According to r2SCAN+rVV10, the reaction Ge-Se + H2 → Ge-H + H-Se of one molecule with one Ge-Se bond in amorphous GeSe2 (at one 2.56 Å bond picked for a low transition state, with the attacked Ge bonded to 2 Se, and the leaving Se to 2 Ge at an angle of 111° to the bond) (remark: a learned potential made the glass; other bonds change too) has a zero-point correction to the reaction energy (from the free gas and the empty glass) of 0.11 eV.
At the r2SCAN+rVV10 level, the etch step (*Si)3SiF + Br(g) → (*Si)2SiBrF + *Si• (Br• breaking the Si-Si back bond) on (111) surface of silicon with one F atop every top-layer Si atom (1.15 nm² surface cell) (remark: its electronic state is in doubt; without the halogen atom's spin-orbit coupling) shows a zero-point correction to the reaction energy (from the separated reactants to the product) of 0.01 eV.
At the r2SCAN+rVV10 level, the etch step (*Ge)3GeH + H(g) → (*Ge)2GeH2 + *Ge• (H• breaking the Ge-Ge back bond) on Ge(111), with one H on each top Ge atom (1.25 nm² cell) shows a zero-point correction to the reaction energy (from the separated reactants to the product) of 0.18 eV.
According to r2SCAN+rVV10, the ligand transfer F* + Sn(acac)2 → acac* + SnF(acac), which hands acac to a top Al atom (originally bonded to 6 F) on six-coordinate site of α-AlF3(01-12) (1.92 nm² surface cell) (remark: the product has a lower form) has a zero-point correction to the reaction energy (from the separated reactants to the separated products) of 0.00 eV.
At the r2SCAN+rVV10 level, the reaction Hf-O + H2 → Hf-H + H-O of one molecule with one Hf-O bond in glassy La2Hf2O7 (one scissile bond (1.98 Å, chosen for a low TS), attacked Hf center bound to 6 O, leaving-group O to 1 Hf and 2 La at 106° and 128° to the scissile bond) (remark: a learned potential made the glass; other bonds change too; the attacked bond doesn't fully break; the energy may include a settling of the glass) shows a zero-point correction to the reaction energy (from the free gas and the empty glass) of 0.23 eV.
According to r2SCAN+rVV10, the reaction O-H* + BCl3 → O-BCl2* + HCl (first ligand exchange) on wurtzite-structure ZnO(0001), hydroxylated, with a bridging OH density of 5.6 nm⁻² (1.08 nm² supercell) (remark: other bonds change too; the polar slab has an unscreened field) has a zero-point correction to the reaction energy (from the separated reactants to the separated products) of -0.09 eV.
At the r2SCAN+rVV10 level, the reaction SiCl3* → SiCl2* + Cl* (further dissociation; following Si2Cl6 → SiCl3* + SiCl3*; the grafted Si is bonded to one O of the surface; SiCl3 = trichlorosilyl) on bare ZrO2(-111) in the monoclinic phase (1.33 nm² surface cell) shows a zero-point correction to the reaction energy of 0.03 eV.
At the r2SCAN+rVV10 level, the reaction N-H* + SiH3(NiPr2) → N-SiH3* + HNiPr2 (first ligand exchange) on amorphous Si3N4 with 4.3 NH2 and 4.3 NH per nm² (1.16 nm² supercell) (remark: its edge-sharing tetrahedra may be unusually reactive; one patch of a glass that a learned potential made) shows a zero-point correction to the reaction energy (from the separated reactants to the separated products) of 0.01 eV.